DFT results

r2SCAN+rVV10 run on La3GaN [Pm-3m, No. 221] finished: bare Drude plasma energy = 3.41 eV, ħω of the lowest plasmon = 11.18 eV, plasmonic quality factor −ε1/ε2 at 633 nm = 0.33, solar absorptance αs (opaque) = 45 %, T_vis of a 10 nm film = 31 %, absorptive part ε2 of the interband dielectric function averaged from 800 to 2500 nm = 23
DFT (r2SCAN) run on Ca3Ag2Zn4 [C2/m, No. 12] finished: bare Drude plasma energy = 4.55 eV, minimum principal-axis bare plasma energy ħω_p,min = 3.05 eV, ħω of the lowest plasmon = 9.81 eV, plasmonic quality factor −ε1/ε2 at 633 nm = 1.1, solar absorptance αs (opaque) = 27 %, T_vis of a 10 nm film = 40 %
r2SCAN+U run on LaNiO3 [R-3c, No. 167] finished: bare Drude plasma energy = 2.58 eV, ħω of the lowest plasmon = 10.79 eV, solar absorptance αs (opaque) = 70 %, T_vis of a 10 nm film = 74 %, width of the energy range where the principal components of Re ε differ in sign = 0.00 eV, absorptive part ε2 of the interband dielectric function averaged from 800 to 2500 nm = 6.8
DFT (r2SCAN) run on Y3RhIn3Ge2 [P-62m, No. 189] finished: bare Drude plasma energy = 2.79 eV, minimum principal-axis bare plasma energy ħω_p,min = 2.66 eV, ħω of the lowest plasmon = 13.83 eV, solar absorptance αs (opaque) = 50 %, T_vis of a 10 nm film = 20 %, width of the energy range where the principal components of Re ε differ in sign = 0.00 eV
DFT (r2SCAN) run on La3Ru2Ga3 [C2/m, No. 12] finished: bare Drude plasma energy = 2.93 eV, minimum principal-axis bare plasma energy ħω_p,min = 2.30 eV, ħω of the lowest plasmon = 11.97 eV, plasmonic quality factor −ε1/ε2 at 633 nm = 0.02, solar absorptance αs (opaque) = 42 %, T_vis of a 10 nm film = 22 %
DFT (r2SCAN) run on YMg2Ag4Zn [R-3m, No. 166] finished: bare Drude plasma energy = 5.99 eV, ħω of the lowest plasmon = 9.20 eV, plasmonic quality factor −ε1/ε2 at 633 nm = 0.99, solar absorptance αs (opaque) = 26 %, T_vis of a 10 nm film = 37 %, width of the energy range where the principal components of Re ε differ in sign = 0.00 eV
DFT (r2SCAN) run on YZrAu4Zn2 [P4/mmm, No. 123] finished: bare Drude plasma energy = 5.62 eV, minimum principal-axis bare plasma energy ħω_p,min = 5.53 eV, ħω of the lowest plasmon = 12.33 eV, plasmonic quality factor −ε1/ε2 at 633 nm = 0.29, solar absorptance αs (opaque) = 36 %, T_vis of a 10 nm film = 31 %
DFT (r2SCAN) run on Mg8Sn2Si [C2/m, No. 12] finished: bare Drude plasma energy = 4.87 eV, minimum principal-axis bare plasma energy ħω_p,min = 3.52 eV, ħω of the lowest plasmon = 12.49 eV, solar absorptance αs (opaque) = 35 %, T_vis of a 10 nm film = 19 %, width of the energy range where the principal components of Re ε differ in sign = 0.00 eV
DFT (r2SCAN) run on Ca2Rh2InSn3 [Cm, No. 8] finished: bare Drude plasma energy = 4.30 eV, minimum principal-axis bare plasma energy ħω_p,min = 3.72 eV, ħω of the lowest plasmon = 12.99 eV, solar absorptance αs (opaque) = 44 %, T_vis of a 10 nm film = 33 %, width of the energy range where the principal components of Re ε differ in sign = 0.00 eV
DFT (r2SCAN) run on HfZrPd3 [C2/m, No. 12] finished: bare Drude plasma energy = 3.64 eV, minimum principal-axis bare plasma energy ħω_p,min = 2.85 eV, ħω of the lowest plasmon = 11.56 eV, solar absorptance αs (opaque) = 48 %, T_vis of a 10 nm film = 36 %, width of the energy range where the principal components of Re ε differ in sign = 0.00 eV
DFT (r2SCAN) run on LaNi3Pd2 [P6/mmm, No. 191] finished: bare Drude plasma energy = 4.08 eV, minimum principal-axis bare plasma energy ħω_p,min = 3.89 eV, ħω of the lowest plasmon = 8.58 eV, plasmonic quality factor −ε1/ε2 at 633 nm = 0.12, solar absorptance αs (opaque) = 39 %, T_vis of a 10 nm film = 22 %
DFT (r2SCAN) run on MgNi3As2 [C2/m, No. 12] finished: bare Drude plasma energy = 3.76 eV, minimum principal-axis bare plasma energy ħω_p,min = 2.82 eV, ħω of the lowest plasmon = 18.14 eV, plasmonic quality factor −ε1/ε2 at 633 nm = 0.10, solar absorptance αs (opaque) = 42 %, T_vis of a 10 nm film = 30 %